DFT results

Task: estimate the r²SCAN+rVV10 result for Zn2NbOCl6 (space group C2/m).
Answer: formation energy per atom -1.7 eV per atom

Q: What does r²SCAN+rVV10 give for Cs2S2O3·H2O (space group C2/m)?
A: The ρ is 3.72 g cm⁻³, the energy relative to competing phases is 25 meV atom⁻¹ and the cohesion energy is 3.92 eV per atom.

Q: What does r²SCAN+D3 give for the magnesium osmium hydride Mg2OsH6 (space group Fm-3m)?
A: The formation energy per atom is -0.4 eV per atom.

Q: What does r²SCAN give for the scandium phosphide ScP5 (space group P21/m)?
A: The magnetic moment is 0.0 Bohr magnetons per atom.

Q: What does GGA-PBEsol give for the yttrium osmium boride YOs3B2 (space group P6/mmm)?
A: The bulk modulus is 277 GPa.

Task: estimate the r²SCAN+rVV10 result for Tl5Se2Cl (space group P4/ncc).
Answer: larger of the average electron and hole effective masses 0.40 m₀

Q: What does HSE give for Al2ZnGeO6 (space group R3)?
A: The calculated band gap is 5.7 eV.

Task: estimate the strained cells' stresses (r²SCAN+rVV10) result for the cesium niobium chloride Cs3Nb2Cl15 (space group P-1) (temperature: 300, bands: hse06, carriers: holes, doping: 19).
Answer: longitudinal modulus M passed to AMSET 21 GPa

Q: What does r²SCAN give for the protactinium selenide PaSe (space group R-3m) (spin-restricted)?
A: The cell volume per atom is 24 A^3/atom.

Task: estimate the r²SCAN+rVV10, averaged at 300 K result for the cadmium indium gallium telluride CdInGaTe4 (space group I-4).
Answer: mean hole effective mass m_h* 0.47 m₀

Task: estimate the r²SCAN result for the scandium ruthenium antimonide ScRu2Sb (space group Fm-3m).
Answer: cell volume per atom 16 A^3/atom

Q: What does r²SCAN+rVV10 give for the cesium rubidium beryllium iodide Cs2RbBeI5 (space group I4/mcm)?
A: The ρ is 4.23 g cm⁻³ and the cohesion energy is 2.92 eV per atom.